[HSE06 ΔSCF on r²SCAN geometries] amorphous InGaZnO4 of low density (4.75 g/cm³), O atom (neighbours Zn at 1.94 Å (which has 4 O), Zn at 1.95 Å (4 O), In at 2.03 Å (5 O); 2.83 Å from the defect) at an O vacancy holding one H (charge -1; as H on metal; the missing O was bonded to 1 In, 1 Ga and 1 Zn; nearest metals Zn at 1.6 Å, Ga at 2.0 Å, In at 2.5 Å, Ga at 3.2 Å and Zn at 3.7 Å) (remark: not checked against measurements; a learned potential made the glass; metals trap two of the electrons, and in HSE06 such forms are almost never as stable as charge +1; without the cell's charged background, about 0.2 eV higher per unit of positive charge): O 1s binding energy relative to the average for oxygen in the defect-free film = -1.03 eV
[r²SCAN+rVV10] Al(OEt)3 adsorbed on α-cristobalite SiO2(101) with 4.9 single silanols per nm², coverage 0.61 per nm², intact (remark: this method missed its lab check; counts from the monomer, though the vapour can be largely dimers): E_ads (negative for stable adsorption) = -2.16 eV
[DFT-r2SCAN] amorphous In-Ga-Zn-O (In:Ga:Zn = 1:2:1), Ga atom (bonded to 5 O at 1.89 to 2.03 Å), quenched, defect-free, sample ID 2 (remark: such values missed their lab check; a learned potential made the glass): ⁷¹Ga quadrupolar coupling constant C_Q = -18.5 MHz, asymmetry parameter η of the electric field gradient tensor = 0.71
[optB88-vdW//rev-vdW-DF2] reaction Ru(CH3NC(CH3)NCH2)(Me-amd)(CO)2* → Ru(Me-amd)(CO)2* + CH3NC(CH3)NCH2* on Ru(0001), Me-amd: N,N'-dimethylacetamidinate (remark: the same calculation in rev-vdW-DF2 missed its lab check; the barrier may be far too high, as the path may not begin at the reactant's lowest pose; no saddle, as the path falls straight to the products): barrier along the proposed path, relative to the adsorbed reactant = 0.35 eV
[rev-vdW-DF2//r²SCAN+rVV10] fluorinated α-Al2O3(0001) with 15.3 μ-F per nm², after adsorbing 2.9 HF/nm², reaction HF(g) → HF(surface, split or whole), simulation cell with a 1.37 nm² cross-section parallel to the surface (remark: not checked against measurements; a rebuilt layer, which a real surface needn't reach): avg. reaction energy, zero to current coverage = -0.56 eV, mean reaction energy between 1.5 nm⁻² and this coverage = -0.62 eV
[RPBE//rev-vdW-DF2] *CF2O → *CF2 + *O over Cu(111) (remark: not checked against measurements): ΔE_rxn (species adsorbed separately) = 1.87 eV
[rev-vdW-DF2] *SiH2Br2 → *SiH2Br + *Br over Mo(110) (remark: not checked against measurements): ΔE_rxn (species adsorbed separately) = -1.12 eV
[LAK on r²SCAN geometries] amorphous In-Ga-Zn oxide (In:Ga:Zn = 3:1:2), O vacancy holding two H (charge +1; as two H on metals; the missing O was bonded to 2 In, 1 Ga and 1 Zn; nearest metals In at 2.1 Å, In at 2.1 Å, Ga at 2.3 Å, Zn at 2.8 Å and Ga at 3.3 Å) (remark: not checked against measurements; a learned potential made the glass; this form is never the stable one in HSE06): standard deviation σ of the entire In, Ga and H hyperfine pattern in ESR = 17.2 mT, standard deviation of the full EPR spectrum due to In, Ga and H hyperfine splittings excluding the largest-contributing nucleus = 9.3 mT, spin delocalization (participation ratio, fraction of the ~170-atom cell) = 0.041
[rev-vdW-DF2//r²SCAN+rVV10] clean Si(001)-(2×1), reaction SbH3(g) → SbH2* + H* (dissociative adsorption) at the two atoms of one dimer (bare Si and bare Si), cell cross-section 2.36 nm² parallel to the surface (remark: r2SCAN+rVV10 missed its lab check on barriers; a lower path may exist): activation energy with respect to the adsorbed reactant = 0.49 eV, apparent barrier referenced to separated reactants = -0.32 eV, activation energy for the back reaction = 2.11 eV
[scalar-relativistic PBE0] neutral Al atom interacting with a neutral Rh atom in vacuum, state: lowest found, energy reference: free atoms (remark: not checked against measurements): interaction energy at a separation of 1.8 Å = -1.410 eV, interaction energy at a separation of 2 Å = -2.601 eV
[r²SCAN on r²SCAN+rVV10 geometries] β-Si3N4(0001) surface with 6.0 NH2 and 6.0 NH groups per nm², N atom (in C4H12NSi; bonded to H, C and Si; accepting an H bond from N) of the adsorbed product of the step N-H* + SiH2(NHtBu)2 → N-SiH2(NHtBu)* + tBuNH2, 0.67 nm⁻² coverage (remark: the product may have lower forms): ground-state q_Bader(N) = -1.57 e, Bader charge on core-ionised N, counting the hole's positive charge = -1.35 e, core-hole-induced increase in the adsorbate's Bader electron count (overestimates CT) = 0.12
[r²SCAN+rVV10//rev-vdW-DF2] the reaction CH3CH(CH2)NCHCNCCH2* → CH3CH(CH2)NCHCNC* + CH2* on Ni-terminated δ-Ni2Si(100) (axes b < a < c) (remark: not checked against measurements): ΔE_rxn (species adsorbed separately) = 0.43 eV